a free-standing (100) film of 3 cation layers cut from α-PbO2-type (Pbcn) SnO2, indexed on a 4.7 × 5.7 × 5.2 Å cell, bare
functional: r2SCAN+rVV10
remark: not checked against measurements
cation Bader charge averaged over cation layer 1 on both sides (layer 1 = outermost): 2.45 e
cation Bader charge averaged over cation layer 2 on both sides (layer 1 = outermost): 2.58 e

clean Cu2O(111) surface, F atom (bonded to C; one of 6 alike) of intact adsorbed hexafluoroacetylacetone (enol), coverage 0.81 per nm²
functional: r2SCAN on r2SCAN+rVV10 geometries
remark: another termination may be more stable; the surface is metastable, as it has a lower form; includes a rearrangement of the slab; at best metastable, as a reacted form is lower; less sure, as electrons probably drifted into a level that the hole pulls down
Bader charge of F with the core hole (hole charge included): 0.03 e
ΔN_Bader of the adsorbate (core-hole state minus ground state, overestimates charge transfer): 0.16

bare Cu(111) surface, one impact of a neutral 75 eV Ar atom, incident along the normal, aimed at a point 0.1 Å from the middle of the widest gap between the top atoms, on a line that passes 1.36 Å from Cu at the top and 1.47 Å from Cu at the top, slab at 0 K
functional: r2SCAN molecular dynamics
remark: one trajectory, not a mean
Ar kinetic energy after reflection: 3.82 eV
Ar energy retention on reflection: 5.1 %
θ_f (scattered Ar, from normal): 13 deg
scattering angle of reflected Ar relative to the incident direction: 167 deg

Ge(100)-(2×1), with one H on each dimer atom, after adsorbing 3.1 O per nm², 1.28 nm² cell
functional: r2SCAN+rVV10
remark: a rebuilt layer, which a real surface needn't reach; this method missed its lab check on level shifts
change in vacuum level on surface modification, aligned to the potential in the slab interior: 0.21 eV